Compound, Symmetry, Case, Functional, Remark, Result
"scandium-doped Hf0.75Zr0.25O2 in the polar Pca2_1 phase, Sc on 6.25% of cation sites with compensating V_O on 1.56% of O sites", -, "σ = 0, Hf23Zr7Sc2O63 SQS (one configuration), homogeneous P reversal through P4_2/nmc", r²SCAN, the same calculation in r2SCAN+rVV10 missed its lab check; real films switch at far lower fields, "ideal coercive field from the steepest point of the switching energy profile, forward 13.4 MV/cm; homogeneous-switching coercive field from the path's steepest slope, backward 13.1 MV/cm"
"tin-doped Hf0.5Zr0.5O2 in the polar Pca2_1 phase, Sn on 6.25% of cation sites", -, "film orientation (111), biaxial strain 0%, one Hf15Zr15Sn2O64 SQS, switching path: uniform, polar ↔ spacer layer swap", r2SCAN+rVV10, not checked against measurements; another path to the same state is lower, ferroelectric switching energy barrier 73.7 meV per formula unit
the aqueous cleavage of the Ge-N bond of GeF3-NH2 (a cluster model of the oxidised surface of a nitride of Ge) by HF, -, "3 further explicit waters, etchant at 1 mol/L, associative path", r2SCAN-D4/SMD//B3LYP-D4, this method missed its lab check, "TS4 free energy relative to the separate reactants at 25 °C (Ge-N breaks, 3 H transfers) -22.1 kJ/mol; Gibbs free energy change from the separated reactants to the product complex at 25 °C -107.2 kJ/mol"
a-In-Ga-O (cation ratio In:Ga = 1:5), -, "Ga atom (bonded to 4 O; to 5 O without the defect; 3.33 Å from the defect) at interstitial H (charge +1; as a hydroxyl; nearest metals Ga at 2.5 Å, In at 2.6 Å, Ga at 2.6 Å, Ga at 2.7 Å and In at 2.8 Å)", LAK on r2SCAN geometries, "such values missed their lab check; a learned potential made the glass; the sign means little, as η is near 1", ⁷¹Ga quadrupole coupling constant (C_Q) -20.9 MHz
"Mg_4/SiO2(101) (α-cristobalite, 2.4 OSiMe3 nm⁻², 2.4 OH nm⁻²)", -, "lowest-energy geometry found, no chemical reaction with the support", GGA-PBEsol, the same calculation in r2SCAN+rVV10 missed its lab check; a cluster changed between flat and heaped in this method; the flat form isn't level, E/atom above the bulk metal 1.23 eV; E_b = (E_slab + n E_atom − E_cluster/slab)/n 0.49 eV
gaseous BH(iPr)2, -, name: diisopropylborane, binary-encounter-Bethe (BEB) theory on G0W0 levels//ωB97X-D3(BJ), not checked against measurements, ionization rate constant K_iz for Maxwellian electrons at T_e = 2 eV 3.4e-16 m³/s; ionization rate constant K_iz for Maxwellian electrons at T_e = 3 eV 3.3e-15 m³/s; ionization rate constant K_iz for Maxwellian electrons at T_e = 5 eV 2.4e-14 m³/s; ionization rate constant K_iz for Maxwellian electrons at T_e = 10 eV 1.4e-13 m³/s
the reaction Rh(acac)(cod)* → Rh(cyclo[CH2CH2CHCHCH2CHCHCH])(acac)* + H* on Rh(211) precovered with 5.6 CH3 per nm², -, "1.78 nm² cell, acac: acetylacetonate, cod: 1,5-cyclooctadiene", RPBE//rev-vdW-DF2, "the reactant is unbound in this method, so this means little", transition-state energy relative to the adsorbed reactant 1.58 eV
wurtzite gallium(III) nitride, -, "complex of a manganese-on-gallium substitution and an indium-on-gallium substitution, charge -1, spin 5/2, about Cs symmetry, nucleus: Mn with 4 N at 2.06 to 2.07 Å, part of the defect and with the most spin", DD-PBE0 on HSE06 geometries, not checked against measurements, e²Qq/h (⁵⁵Mn) -7.58 MHz
low-density a-InGaZnO4 (ρ = 4.75 g/cm³), -, "Zn atom (neighbours O at 1.93, 1.96, 2.08 and 2.14 Å; nearest metal In at 3.08 Å; 1.91 Å from the defect) at an O vacancy (charge +2; the missing O was bonded to 1 In, 1 Ga and 2 Zn; nearest metals Zn at 1.9 Å, Ga at 2.2 Å, In at 2.6 Å, Zn at 2.7 Å and Zn at 3.0 Å)", LAK ΔSCF on r2SCAN geometries, "not checked against measurements; a learned potential made the glass; includes a lasting rearrangement of the glass; without the cell's charged background, about 0.2 eV higher per unit of positive charge", Zn 2p XPS binding energy shift vs. the mean over Zn atoms in the defect-free film 0.08 eV
wurtzite zinc(II) oxide, -, "complex of lithium at an interstitial site and a silver-on-zinc substitution, charge +1, spin 1/2, about Cs symmetry, nucleus: Ag with 4 O at 2.03 to 2.38 Å and 1 Li at 2.60 Å, part of the defect and with the most spin", PBEsol on HSE06 geometries, "transition-metal guests' couplings missed their lab check; the orbital term is left out, and may be large", isotropic component of the silver-107 hyperfine tensor -78.3 MHz; axial component b of the ¹⁰⁷Ag hyperfine tensor (A_∥ = A_iso + 2b) -16.8 MHz
the aqueous cleavage of the Si-O bond of Si(OH)3-OSiH3 (a cluster model of SiO2) by H3PO4, -, "4 further explicit waters, etchant at 1 mol/L, associative path", LC-ωPBE-D3(BJ)/SMD//B3LYP-D4, this method missed its lab check, "ΔG‡(25 °C, largest rise from reactants or any earlier minimum) 64.7 kJ/mol; common logarithm of the transition-state theory (TST) rate per bond per second in 1 molar etchant at 25 °C 1.5"
monoclinic HfO2, P21/c, "Si on Hf's site next to W on Hf's site, charge -2, spin 1, about C1 symmetry, nucleus: Hf with 7 O at 2.07 to 2.22 Å, 3.16 Å from the atom with the most spin", r2SCAN on HSE06 geometries, may be spin-contaminated, spin-up minus spin-down electron count in the atom's Voronoi cell 0.003 electrons